DFT results

[GGA-PBEsol] cubic GeCoSi (F-43m): formation energy from the elements = -0.35 eV atom⁻¹
[GGA-PBE] tetragonal ScCu2 intermetallic (I4/mmm): formation energy from the elements = -0.26 eV atom⁻¹
[r²SCAN] hexagonal zinc(II) selenide (P63/mmc): formation energy from the elements = -0.51 eV atom⁻¹ [observed: ZnSe (stilleite, F-43m): formation enthalpy -39.1 kcal/mol (298 K)]
[GGA-PBEsol] tetragonal Ti2MoAl5 intermetallic (P4/mmm): formation energy from the elements = -0.33 eV atom⁻¹
[GGA-PBEsol] rhombohedral Ba2PI (R-3m): formation energy from the elements = -1.54 eV atom⁻¹
[GGA-PBEsol] trigonal tantalum tungsten nitride (TaWN) (P3m1): formation energy from the elements = -0.46 eV atom⁻¹
[PET-MAD-S 1.6 (machine-learned potential)] SrCd2Sb2 (P-3m1): formation energy from the elements = -0.65 eV atom⁻¹
[GGA-PBEsol] tetragonal tin silicide (SnSi5) (I-4m2): formation energy from the elements = 0.26 eV atom⁻¹
[LAK] chalcopyrite silver gallium telluride (remark: doubtful: it includes the strain energy of another functional's geometry): formation energy from the elements = -0.34 eV atom⁻¹ [observed: formation enthalpy -140.2 kJ/mol]
[revPBE] cubic WRe intermetallic (Pm-3m): formation energy from the elements = 0.08 eV atom⁻¹
[GGA-PBE] otavite (cadmium carbonate) (R-3c): formation energy from the elements = -1.36 eV atom⁻¹ [observed: formation enthalpy -750.6 kJ/mol]
[GGA-PBE] hexagonal tungsten phosphide (P63/mmc): formation energy from the elements = -0.34 eV atom⁻¹
[GGA-PBEsol] cubic titanium cadmium carbide (Ti3CdC) (Pm-3m): formation energy from the elements = -0.51 eV atom⁻¹
[PET-OMAD-S (machine-learned potential)] K4ZnAs2 (R-3m): formation energy from the elements = -0.42 eV atom⁻¹
[GGA-PBE] tetragonal WSiAs (P4/nmm): formation energy from the elements = -0.07 eV atom⁻¹
[GGA-PBEsol] hexagonal yttrium(III) oxide (P-3m1): formation energy from the elements = -3.65 eV atom⁻¹ [observed: Y2O3 (Ia-3): formation enthalpy -1907 kJ/mol (298 K)]
[LDA] CV2 (P-3m1): formation energy from the elements = -0.53 eV atom⁻¹ [observed: CV2 (phase not stated): formation enthalpy -146 kJ/mol (298 K)]
[GGA-PBEsol] tetragonal NiAgAl intermetallic (I4mm): formation energy from the elements = -0.26 eV atom⁻¹
[PET-OMAD-S (machine-learned potential)] trigonal cesium gold sulfide (CsAu3S2) (P-3m1): formation energy from the elements = -0.45 eV atom⁻¹
[GGA-PBE] tetragonal IrAgNiAl3 intermetallic (P4mm): formation energy from the elements = -0.53 eV atom⁻¹
[PBE+D3(BJ)] purple plague (AuAl2): formation energy from the elements = -0.40 eV atom⁻¹ [observed: formation enthalpy -30.2 kcal/mol (298 K)]
[PET-OMAD-S (machine-learned potential)] rhombohedral tantalum vanadium boride (Ta2VB6) (R-3m): formation energy from the elements = -0.73 eV atom⁻¹
[PET-OMat-S (machine-learned potential)] tetragonal ordered Hf0.5Ti0.5B (P4/mmm): formation energy from the elements = -0.34 eV atom⁻¹
[r²SCAN] TaHfC2 (P-3m1): formation energy from the elements = -0.52 eV atom⁻¹
[GGA-PBEsol] orthorhombic tantalum tungsten molybdenum carbide (TaW2MoC4) (Pmm2): formation energy from the elements = -0.25 eV atom⁻¹
[AM05] tetragonal ordered Ge0.75Si0.25 (P-4m2): formation energy from the elements = 0.02 eV atom⁻¹
[r²SCAN] cubic Ti4C3N (Pm-3m) (remark: doubtful: it includes the strain energy of another functional's geometry): formation energy from the elements = -1.29 eV atom⁻¹
[PET-OMat-S+D3(BJ) (machine-learned potential)] cubic ordered Mg0.75Hg0.25Se (P-43m): formation energy from the elements = -0.95 eV atom⁻¹
[GGA-PBEsol] trigonal BeCdSSe (P3m1): formation energy from the elements = -0.68 eV atom⁻¹
[r²SCAN] trigonal hafnium tantalum carbide (Hf2TaC3) (P-3m1): formation energy from the elements = -1.04 eV atom⁻¹
[GGA-PBEsol] tetragonal Hf2Ir intermetallic (I4/mcm): formation energy from the elements = -0.71 eV atom⁻¹
[PET-MAD-S 1.6 (machine-learned potential)] tetragonal NbAl intermetallic (I41/amd): formation energy from the elements = -0.33 eV atom⁻¹